Computed values

HSE06-D3(BJ)//r2SCAN+rVV10 predicts that the etch step (*N)SiF3 + HF(g) + H2O(g) → *NH + H2O(g) + SiF4(g) (HF breaking the last Si-N back bond, with H2O as the proton's relay; once the site has reacted with 2 HF) on a-Si3N4 with 4.3 NH2/nm² and 4.3 NH/nm² (Si site with initial Si-F bond lengths of 1.57, 1.58 and 1.59 Å and Si-N of 1.68 Å, cleavage of the 1.68 Å bond, 1.16 nm² surface cell) (remark: one patch of a glass that a learned potential made; one site of one small amorphous model; the reference surface relaxed to a lower form; the surface is metastable, as it has a lower form) has a computed electronic gap of the starting thin slab model, counting surface states of 4.86 eV, a position of the slab's highest filled level prior to reaction, with the vacuum level set to zero of -5.76 eV and an energy of the lowest unoccupied state of the initial slab, referenced to vacuum of -0.90 eV.
optB86b-vdW predicts that a bilayer of GaSe-type Ga2SSe (S-Ga-Ga-Se from the bottom) on ZrS2 sliding from AbC AccA to AbC BaaB stacking (site letters run upward, cations lowercase and anions uppercase, layers constrained to equal in-plane lattice constants) (remark: not checked against measurements; sensitive to the choice of valence shells) has an interlayer binding energy (in AbC AccA stacking) of 20.24 meV/Å², an E_barrier for interlayer sliding out of AbC AccA stacking of 19.26 meV per unit cell, an areal sliding barrier from AbC AccA stacking of 1.652 meV Å⁻², a sliding barrier out of AbC BaaB stacking of 8.02 meV per unit cell and a peak interlayer shear stress out of AbC AccA stacking of 346 MPa.
HSE06 gives a Te-on-O substitution in baddeleyite (zirconia) (charge +1, spin 1/2, on the O site with 3 Zr at a mean 2.09 Å, about C1 symmetry, nucleus: O with 4 Zr at 2.18 to 2.30 Å and 1 O at 2.51 Å, 2.88 Å from the atom with the most spin) (remark: this charge is never the stable one; the sign means little, as η is near 1) a ¹⁷O quadrupole coupling constant of -0.68 MHz and a η of 0.91.
PBEsol predicts that the band of the bend of SiH bonded to two Ge and Si (2 modes per cell) at the reacting site after the step AsH3(g) → AsH2* + H* (at the two atoms of one dimer (bare Si and bare Si)) on clean Si0.25Ge0.75(001)-2×1 (2.5 nm² per periodic cell) (remark: not checked against measurements; the product may have lower forms) has an IR band intensity per simulation cell (electric field along the surface normal) of 0.2 km/mol.
HSE06 predicts that Ta on Sb's site in rhombohedral Sb2Te3 in R-3m (remark: an unsure finite-size correction; spin-orbit coupling matters here, and is left out; a less sure level; less sure for a partly filled d or f shell; a charge may not be stable; this method missed its lab check) has a (2+/+) defect level above the top of the valence band of 0.28 eV.
TASK on r2SCAN geometries predicts that MgZnO2 (Pmc21) with 12.5% of the Mg sites occupied by Ga (2.6×10²¹ cm⁻³) (atomically ordered alloy, neutral dopants on a regular lattice, r2SCAN cell of the dopant-free crystal, SOC off) (remark: not checked against measurements) has a ΔE_VBM (doped minus undoped, host cores aligned) of -0.084 eV, a Bloch character retained by the valence band edge of 97 %, a gallium character of the valence band edge of 0.4 %, a ΔE_C on doping (host-core aligned) of -0.464 eV, an unfolded spectral weight of the conduction band minimum of 95 % and a Ga-projected weight of the conduction-band edge of 7.6 %.
HSE06 on r2SCAN geometries gives an H atom (of a hydroxyl; nearest O at 0.975 and 2.19 Å; its O has Zn at 2.05 Å (which has 4 O), In at 2.21 Å (5 O), In at 2.26 Å (4 O)) at interstitial H (charge -1; as a hydroxyl; nearest metals Zn at 2.5 Å, Zn at 2.6 Å, Zn at 2.6 Å, In at 2.7 Å and In at 2.8 Å) in In-Zn-O in the amorphous phase (In:Zn at. ratio 2:1) (remark: such values missed their lab check, which had only other elements; a learned potential made the glass; it may ionize in a larger cell; metals trap two of the electrons, and in HSE06 such forms are almost never as stable as charge +1) a C_Q(²H) of 0.273 MHz and a quadrupole asymmetry parameter η of 0.06.
CCSD(T)//ωB97X-D3(BJ) predicts that gaseous NiCl2(OMe2) (name: dichloro(dimethyl ether)nickel) (remark: not checked against measurements) has an IE_v of 10.27 eV, an electron affinity (vertical) of 2.07 eV, an adiabatic electron affinity (anion is a weakly bound complex of fragments) of 2.32 eV and a VDE of the anion (dissociated into weakly bound fragments) of 3.43 eV.
r2SCAN+rVV10//rev-vdW-DF2 gives the dissociation of adsorbed H2O2 into adsorbed OOH and H on Mo(110) with 1.7 preadsorbed ethylbenzene molecules per nm² (1.75 nm² cell, PhEt: ethylbenzene) (remark: the same calculation in rev-vdW-DF2 missed its lab check on clean surfaces' barriers; the search may have missed a lower arrangement of the layer; only an estimate, as no saddle converged; a reactant or product has no intact minimum; the clean surface's cell may differ in width; the clean surface's value is doubtful) a ΔΔE_TS (covered − clean, each vs. gas phase) of 0.19 eV.
HSE06 ΔSCF on r2SCAN geometries gives a pair made of a F-on-O substitution and a Li-on-Mg substitution in MgO (magnesium oxide) in Fm-3m, cubic (charge 0, atom: O with 1 Li at 2.00 Å and 5 Mg at 2.04 to 2.08 Å, 2.0 Å from the defect) (remark: such values missed their lab check) an O 1s BE shift vs. pristine crystal of -0.33 eV.
HSE06-D3(BJ)//r2SCAN+rVV10 with a ωB97M-V cluster correction gives the etch step (*GeH)(*Si)2Si(OH) + HF(g) + HF(g) → (*GeH)(*Si)SiF(OH) + *SiH + HF(g) (HF breaking the Si-Si back bond, with a second HF as the proton's relay) on (OH + H)/Si0.5Ge0.5(100) (one Si–OH and one Ge–H per dimer, alternate sides of the row) (Si site, nearest neighbors before the step: O 1.66 Å, Si 2.35 Å, Si 2.36 Å, Ge 2.47 Å, bond broken: 2.35 Å, cell area: 1.22 nm²) (remark: not checked against measurements; one random arrangement of the alloy) an E_coads (both molecules before reaction, negative when bound) of -1.27 eV, a net energy change from isolated reactants to isolated products of -0.70 eV and a ΔE (separated reactants → adsorbed products) of -1.19 eV.
HSE06 gives a pair made of a La-on-Al substitution and a Zr-on-Al substitution in sapphire (alumina) (lowest formation energy configuration for each q) (remark: the supercell may bias an open shell's anisotropy; not checked against measurements) a ΔE^f (q = 0, hydrostatic, ΔV/V_0 = -1.5%) of 749 meV, a ΔE^f (q = 0, hydrostatic, ΔV/V_0 = +1.5%) of -728 meV, a formation enthalpy change of the defect in charge state 0 with -2% equibiaxial strain in the (001) plane of 2076 meV, a formation enthalpy change of the defect in charge state 0 with +2% equibiaxial strain in the (001) plane of -1946 meV, a ΔE_form (-1% strain, uniaxial stress ∥ [100], q = 0, most stable orientation) of 353 meV and a ΔE_form (+1% strain, uniaxial stress ∥ [100], q = 0, most stable orientation) of -351 meV.
r2SCAN on HSE06 geometries predicts that B on Si's site next to N on O's site in Si2N2O in Cmc21 (charge 0, spin 1, about C1 symmetry, nucleus: N with 1 B at 1.59 Å and 1 Si at 1.80 Å, part of the defect and with the most spin) (remark: in a test radical the isotropic part was over 25% off the all-electron value) has a ¹⁴N isotropic hyperfine coupling constant of 46.1 MHz and an axial part b of the ¹⁴N hyperfine interaction (A∥ = a_iso + 2b) of -19.3 MHz.
HSE06 ΔSCF predicts that a Si atom (bonded to 2 O at 1.57 to 1.67 Å, 1 N at 1.80 Å and 1 Si at 2.37 Å; 1.5 Å from the defect's centre; 1.0 Å into the amorphous SiO2 from the interface at the N face (000-1) of GaN) at an O vacancy (charge 0; 1.3 Å into the amorphous SiO2 from the interface at the N face (000-1) of GaN) in a stack of SiO2 on the polar faces of GaN (remark: atoms' shifts narrowly missed their lab check; one small model of the interface; the frozen core made Si's shifts 12% too large in test molecules) has a change in the same atom's Si 2p binding energy on introducing the defect of -0.82 eV.
HSE06 predicts that a W-on-Hf substitution in ferroelectric orthorhombic hafnium oxide (N↑ − N↓ equivalent to 0 μB at q = -4 and 1 μB at q = -5) (remark: one charge is never the lowest (negative U); an unsure charge correction; such barriers missed their lab check, and real ones can be far lower) has an electron capture barrier E_b (classical, CCD, initial charge state q = -4) of 0.13 eV and an E_b (Marcus), electron capture, q = -4 of 0.13 eV.
transition-state theory on HSE06//r2SCAN+rVV10 with r2SCAN+rVV10's prefactor predicts that a single Au adatom on monolayer 1T-HfSe2 (remark: the same calculation in r2SCAN+rVV10 missed its lab check on barriers; the program warned about an electronic state; may depend on the cell and k-mesh; only a scale, as the barrier is under 3 kT) has a Γ_hop per path in the easiest direction at 400 °C of 1.3e+11 s⁻¹.